Simulation summary

According to r2SCAN, Tl<sub>2</sub>CdSe<sub>2</sub> (Pbam, orthorhombic) has a hole mass (harmonic mean over directions) of 0.949 m_e, a shear modulus (Hill average) of 5.29 GPa, a Young's modulus (Hill average) of 14.14 GPa, a Poisson's ratio (Hill average) of 0.338, a longitudinal speed of sound in a polycrystal of 1.715 km/s and a transverse speed of sound in a polycrystal of 0.849 km/s.
At the r2SCAN level, the point defect As<sub>Se</sub> (site 4 of 4) in ordered Mg<sub>0.5</sub>Zn<sub>0.5</sub>S<sub>0.5</sub>Se<sub>0.5</sub> (Pm, monoclinic) (substitution level 1/8) shows a lattice constant a of 6.982 Å, a lattice constant b of 3.950 Å, a lattice constant c of 13.18 Å, a mean distance from the doped site to its 4 nearest neighbours of 2.534 Å and a change in volume per atom of 0.085 %.
At the optPBE-vdW level, the point defect Sn<sub>W</sub> (next to 6 Te) in ordered W<sub>0.5</sub>Mo<sub>0.5</sub>S<sub>0.25</sub>Te<sub>1.75</sub> (P3m1, trigonal) (substitution level 1/6) (remark: doubtful: the moment doesn't fit the electron count, so bands are partly filled on this k-mesh) shows a net spin moment of the cell of 0.916 μB and a largest spin moment on one atom of 0.256 μB.
At the PBEsol level, Ta<sub>2</sub>W<sub>3</sub>Si<sub>10</sub> (C2/m, monoclinic) shows a density of states within about 0.4 eV of the Fermi level of 0.233 states/eV per atom.
At the optPBE-vdW level, the point defect Ti<sub>Ca</sub> in powellite (CaMoO<sub>4</sub>) (substitution level 1/4) shows a substitution energy of 3.3 eV.
According to HSE06, Ca<sub>2</sub>Zn<sub>3</sub>In (Cm, monoclinic) has a density of states within about 0.2 eV of the Fermi level of 0.379 states/eV per atom.
At the PBEsol level, Sc2Ti2Ge2N (I4/mmm) shows an elastic constant C33 of 246.1 GPa, an elastic constant C44 of 48.97 GPa, a Poisson's ratio (Hill average) of 0.270, a longitudinal speed of sound in a polycrystal of 6.577 km/s, a transverse speed of sound in a polycrystal of 3.692 km/s and an elastic Debye temperature of 485.0 K.
At the r2SCAN level, the point defect Sb<sub>As</sub> in Pd<sub>2</sub>AsTe (P2<sub>1</sub>/c, monoclinic) (substitution level 1/8) shows a density of states within about 0.4 eV of the Fermi level of 0.446 states/eV per atom.
According to PBEsol, CaIn<sub>2</sub>Te<sub>4</sub> (Cccm, orthorhombic) has a theoretical widest gap near the Fermi level of 0.678 eV and a theoretical gap between filled and empty levels of 0.678 eV.
At the r²SCAN+SOC level, the (100) surface plane of Ba<sub>2</sub>Sc<sub>2</sub>Sb<sub>2</sub>P (I4/mmm, tetragonal) (12.3-Å-thick slab) shows a work function of 2.7 eV.
According to HSEsol, the (010) surface plane of Sr<sub>4</sub>O<sub>3</sub>F<sub>2</sub> (C2/m, monoclinic) (3.6-Å-thick slab) has an ionization potential of 4.2 eV.
At the PBEsol level, the (010) surface plane of ordered CdS<sub>0.75</sub>Te<sub>0.25</sub> (Cm, monoclinic) (6.4-Å-thick slab) shows a theoretical band gap of 1.9 eV.